Calculated properties

Task: estimate the rev-vdW-DF2 result for the band of the bend of OH bonded to Si (mixed with the Si-O stretch of OH bonded to Si; one mode per cell) at the reacting site after the step O-MoCl3(OH)* + H2O → O-MoCl2(OH)2* + HCl (earlier: MoCl5 binds at O-H and loses Cl as HCl, then H2O replaces the grafted group's Cl with OH, releasing HCl) on low-cristobalite SiO₂(101) (single-silanol coverage: 4.9 nm⁻²) (A_cell = 1.6 nm²) (remark: such values missed their lab check in r2SCAN+rVV10; the product may have lower forms).
Answer: harmonic frequency 993 cm⁻¹

Task: estimate the DFT-HSE06 result for interstitial O near the interface of amorphous Al2O3 on amorphous In3GaZn2O8 (2.2 Å into the amorphous Al2O3 from interface 1, bonded to 1 Al + 1 In + 1 O at charge +2, bonded to 2 Al + 1 In at charge -2) (remark: one site in one model; this method missed its lab check).
Answer: defect level (+1/0) above EV of a-In₃GaZn₂O₈ 1.17 eV, (+1/0) charge transition level below the CBM of amorphous In₃GaZn₂O₈ 1.10 eV, defect level (+1/0) above EV of a-Al₂O₃ 1.10 eV and (+1/0) charge transition level below the CBM of amorphous Al₂O₃ 4.34 eV

Q: What does binary-encounter-Bethe (BEB) theory on G0W0 levels//ωB97X-D3(BJ) give for gaseous Mo(SiH3)F5 (name: pentafluoro(silyl)molybdenum) (remark: not checked against measurements)?
A: The maximum total electron-impact ionization cross section is 14.2 Å² and the electron ionization (EI) cross-section peak energy is 99 eV.

Q: What does harmonic transition-state theory on optB88-vdW//rev-vdW-DF2 give for HCOOH* → CHOH* + O* on Cp-precovered Ru(0001) (1.3 Cp/nm²) (lateral cell area: 1.59 nm²) (remark: the same calculation in rev-vdW-DF2 missed its lab check on clean surfaces' barriers; any barrier to entering the layer is left out)?
A: The log10 of the unblocked reaction probability per gas-surface encounter at 300 °C (no blocking by the layer) is -4.1.

Task: estimate the r2SCAN+rVV10 result for EtSH adsorbed on bare tetragonal SrTiO3(001), TiO2-ended (non-dissociative adsorption, θ = 0.83 nm⁻²) (remark: not checked against measurements; the real surface's reconstruction is left out).
Answer: Ead (negative values indicate attraction to the surface) -1.05 eV

Task: estimate the r2SCAN+rVV10 result for polar orthorhombic (Pca21) Hf0.5Zr0.5O2 with S on 6.25% of the anion sites (stress-free, one quasi-random Hf16Zr16O60S4 cell, uniform polarization reversal with the polar and spacer layers swapping roles).
Answer: average anion displacement during polarization switching, measured against the cations 0.661 Å and effective charge per anion over the polarisation reversal path -1.96 e

Q: What does RPBE//r2SCAN+rVV10 give for the ligand transfer F* + BCl3 → Cl* + BFCl2, which hands Cl to a top Sc atom (originally bonded to 5 F; already with 1 Cl in place of as many F) on fivefold-coordinated site on ScF₃(100) (A = 1.62 nm² per surface cell) (remark: not checked against measurements)?
A: The adsorption energy E_ads prior to reaction, with negative values for exothermic adsorption is -0.13 eV and the energy of the separated products relative to the separated reactants, in the most stable surface configuration found is 0.24 eV.

Task: estimate the optB88-vdW//rev-vdW-DF2 result for Si₃H₈ on Si-terminated NbSi₂(10-12) with 7.8 preadsorbed CH₃ per nm² (lateral cell area: 1.53 nm²) (remark: the same calculation in rev-vdW-DF2 missed its lab check on clean surfaces; the surface itself rearranges; it may split as it lands; may include a further rebuilding of the surface).
Answer: adsorption energy, with more negative values meaning stronger binding -0.57 eV

Task: estimate the transition-state theory with Eckart tunneling on r2SCAN-D4//ωB97X-D3(BJ) result for the gas-phase ligand exchange ReF6 + Al(C2H5)3 → Re(C2H5)F5 + Al(C2H5)2F (remark: not checked against measurements; strong spin-orbit coupling is left out).
Answer: log10(k∞/cm³ molecule⁻¹ s⁻¹) at 100 °C -14.2, log10(k∞/cm³ molecule⁻¹ s⁻¹) at 200 °C -14.5, log10(k∞/cm³ molecule⁻¹ s⁻¹) at 300 °C -14.7 and log10(k∞/cm³ molecule⁻¹ s⁻¹) at 400 °C -14.8

Task: estimate the PBEsol on r2SCAN+rVV10 geometries result for perovskite BaZrO3 with 1 La for Ba and 1 K for Ba in 8 formula units (lowest arrangement found, stress-free, space group P-4m2, pseudocubic axes a ≤ b ≤ c) (remark: not checked against measurements).
Answer: mean La Born charge Z* parallel to a 4.10 e, site-averaged b-axis Born effective charge of lanthanum 4.10 e, mean lanthanum Born dynamical charge along c 4.24 e, mean Zr Born charge Z* parallel to a 6.08 e, site-averaged b-axis Born effective charge of zirconium 6.08 e and mean zirconium Born dynamical charge along c 5.98 e

Task: estimate the DFT-HSE06 result for the Mg_Si-Sc_Si associate in 4H-silicon carbide (4H polytype, charge +1, spin 2, on the hexagonal site of Si and the quasi-cubic site of Si, about Cs symmetry, nucleus: Sc with 5 C at 2.09 to 2.87 Å, part of the defect, 2.16 Å from the atom with the most spin) (remark: not checked against measurements; the ground state is unsure; the sign means little, as η is near 1).
Answer: eQV_zz/h at the ⁴⁵Sc nucleus 17.6 MHz and quadrupole asymmetry parameter 0.93

Q: What does PBE0-D3(BJ)//ωB97X-D3(BJ) give for the gas-phase dissociative ionization e⁻ + NbF4(OiPr) → NbF4 + OiPr⁺ (rearranged) + 2 e⁻ (remark: not checked against measurements)?
A: The 0 K thermochemical threshold energy is 9.55 eV.

Q: What does HSE06 on r2SCAN geometries give for an H atom (of a hydroxyl; nearest O at 0.995 and 1.54 Å; its O has Ga at 1.91 Å (which has 4 O), In at 2.23 Å (6 O)) at interstitial H (charge -1; as a hydroxyl; nearest metals Ga at 2.3 Å, In at 2.7 Å, In at 2.8 Å, In at 2.9 Å and In at 3.1 Å) in amorphous InGaO_x (In/Ga = 3/1) (remark: such values missed their lab check, which had only other elements; a learned potential made the glass; metals trap two of the electrons, and in HSE06 such forms are almost never as stable as charge +1; includes a lasting rearrangement of the glass)?
A: The ²H quadrupole coupling C_Q (eQV_zz/h) is 0.200 MHz and the η (EFG) is 0.03.

Q: What does DD-PBE0 on HSE06 geometries give for the Bi_Ge-C_Ge associate in Ge (germanium) (at the measured lattice, charge 0, spin 1/2, about C3v symmetry, nucleus: Ge with 4 Ge at 2.43 to 2.45 Å, 6.61 Å from the atom with the most spin, mean of 3 alike)?
A: The net unpaired spin inside the atomic Voronoi polyhedron is 0.016 electrons.

Q: What does r2SCAN+rVV10 give for a bilayer of BiTeCl (Cl-Bi-Te from the bottom) on BiTeCl (Te-Bi-Cl from the bottom) with its upper layer shifted 5/12 of the cell's long diagonal from AbC CaB stacking (sites lettered from the bottom, anions in capitals, AbC AbC is at 1/3) (remark: not checked against measurements)?
A: The stacking energy relative to AbC AbC is 11.95 meV per unit cell and the van der Waals gap (distance between facing atomic planes) is 2.823 Å.

Q: What does ωB97M-V/SMD//B3LYP-D4 give for the second intermediate in the aqueous cleavage of the Ga-O bond of Ga(OH)2(H2O)-OZn(OH)(H2O)2 (a cluster model of an oxide of In, Ga, Zn or Sn, such as IGZO or ITO) by oxalic acid (3 further explicit waters, etchant at 1 mol/L, a path on which the metal first binds the new group; at this point: with the bond whole and a new group other than water on the metal)?
A: The WBI of the Ga–O bond to the leaving group is 0.56.

Q: What does LC-ωPBE-D3(BJ)/SMD//B3LYP-D4 give for the aqueous cleavage of the Zr-O bond of Zr(OH)3-OZr(OH)3 (a cluster model of ZrO2) by H3PO4 (4 further explicit waters, etchant at 1 mol/L, a path on which the metal first binds the new group) (remark: this method missed its lab check; a lower path may exist; the metal has fewer neighbors than in many solids, so may react far more easily than its film; the metal may hold too few waters; ωB97M-V's barriers on metals are below measured ones; forms with a further bridge, which can be much lower, were left out)?
A: The maximum Gibbs energy rise from the reactants or any on- or off-path minimum to a later transition state at 25 °C is 60.3 kJ mol⁻¹ and the log10 of the Eyring rate constant per bond (s⁻¹) at 25 °C and 1 M etchant is 2.2.

Q: What does r2SCAN with a full core hole give for the O atom (of those within 4 Å) whose 1s level changes most at an O vacancy (charge 0) in amorphous InGaZnO4 (cooled at 270 K/ps) (remark: such values missed their lab check; a learned potential made the glass; some sites may ionize in a larger cell; some sites aren't minima in HSE06; some sites include a lasting rearrangement of the glass)?
A: The ⟨E_onset⟩ of the O K edge (mean of 32 sites, σ_abs = 0.25 Mb, broadening 1 eV, aligned to exp. ZnO peak) is 531.67 eV, the minimum O K-edge absorption onset over 32 sites (cross-section threshold 0.25 Mb, 1 eV broadening, calibrated to the measured ZnO peak) is 530.55 eV, the photon energy at which the O K-edge absorption cross-section rises to 0.25 Mb (highest of 32 sites, 1 eV broadening, calibrated on the experimental ZnO peak) is 532.74 eV, the site-to-site variation in the oxygen K-edge onset (1σ, 32 sites) is 0.55 eV, the O K-edge absorption onset averaged over the 3 sites bonded to 2 Ga and 1 Zn (0.25 Mb threshold, 1 eV broadening, calibrated to the measured ZnO peak) is 532.40 eV and the photon energy at which the O K-edge absorption cross-section rises to 0.25 Mb (mean of the 3 sites where the absorber is bonded to 2 In, 1 Ga and 1 Zn, 1 eV broadening, calibrated on the experimental ZnO peak) is 531.53 eV.

Q: What does B3LYP-D4/C-PCM give for the third transition state in the aqueous cleavage of the Ti-N bond of Ti(OOH)(OH)2-NHTi(OH)3 (a cluster model of titanium nitride in peroxide) by HO2⁻ (keeping its O-O bond) (3 further explicit waters, etchant at 1 mol/L, a path on which the metal first binds the new group; at this point: H transfer)?
A: The Ti(central)–N(leaving) bond length is 2.096 Å and the imaginary-mode frequency νi (magnitude) is 688 cm⁻¹.

Q: What does DFT-HSE06 give for V_Si near the SiO₂/Si₀.₇₅Ge₀.₂₅(110) interface (Si₀.₇₅Ge₀.₂₅ pseudomorphic to Si) (8.7 Å deep in Si₀.₇₅Ge₀.₂₅ from interface 1, site coordinated by 3 Ge and 1 Si) (remark: one site in one model; one charge is only metastable; not converged with the cell's size; this method missed its lab check)?
A: The defect level above the Si₀.₇₅Ge₀.₂₅ VBM for a change of charge from +2 to +1 with atoms frozen in the initial-state geometry is -0.15 eV, the ionic relaxation energy in charge state +1 after a vertical transition from charge state +2 is 0.15 eV, the defect level above the Si₀.₇₅Ge₀.₂₅ VBM for a change of charge from +1 to +2 with atoms frozen in the initial-state geometry is -0.46 eV, the ionic relaxation energy in charge state +2 after a vertical transition from charge state +1 is 0.16 eV and the mass-weighted distortion ΔQ (+2/+1) is 4.9 amu^½ Å.

Q: What does HSE06 on r2SCAN geometries give for a Ga atom (bonded to 4 O; 3.93 Å from the defect) at an O vacancy holding one H (charge -1; as H on metal; the missing O was bonded to 3 In and 1 Zn; nearest metals In at 1.9 Å, Zn at 2.2 Å, In at 2.3 Å, In at 2.5 Å and Ga at 3.2 Å) in amorphous In-Ga-Zn oxide (In:Ga:Zn = 4:1:1) (remark: such values missed their lab check; a learned potential made the glass; it may ionize in a larger cell; metals trap two of the electrons, and in HSE06 such forms are almost never as stable as charge +1)?
A: The C_Q (e²qQ/h) of ⁷¹Ga is 22.8 MHz.

Q: What does r2SCAN + T-matrix and Boltzmann transport give for Niᵢ in zinc-blende aluminum phosphide (charge q = 0, n_def = 1×10²⁰ cm⁻³) (remark: this method missed its lab check; rough, as an atom is too loosely held to be harmonic)?
A: The lattice thermal conductivity κL at 200 K is 89.9 W m-1 K-1, the lattice thermal conductivity κL at 400 K is 48.9 W m-1 K-1 and the lattice thermal conductivity κL at 600 K is 33.2 W m-1 K-1.

Q: What does r2SCAN ΔSCF give for an O atom (neighbours Ga at 1.83 Å (which has 5 O), Ga at 1.89 Å (4 O), Ga at 1.94 Å (5 O); 3.16 Å from the defect) at an O vacancy holding one H (charge +1; as H on metal; the missing O was bonded to 3 Ga; nearest metals Ga at 1.7 Å, Ga at 2.1 Å, Ga at 2.3 Å, Ga at 3.3 Å and Ga at 3.3 Å) in amorphous-phase Ga₂O₃ (remark: not checked against measurements; a learned potential made the glass; without the cell's charged background, about 0.2 eV higher per unit of positive charge)?
A: The O 1s core-level binding energy shift relative to the O average in the defect-free film is -0.30 eV.

Task: estimate the PBEsol ΔSCF on r2SCAN+rVV10 geometries result for a surface Al atom (bonded to 6 Al, and to C of the adsorbate; 0.6 Å above the adsorbate-free surface's top heavy atom) beside the adsorbed product of the step GaMe3 → GaMe2* + Me* on bare Al(111) (coverage 0.91 per nm²) (remark: its lab check passed, but had no case like this; the product may have lower forms).
Answer: Al 2p3/2 binding energy (referenced to the Fermi level, calibrated to one measured line) 72.62 eV and Al 2p3/2 binding energy shift relative to the substrate peak -0.02 eV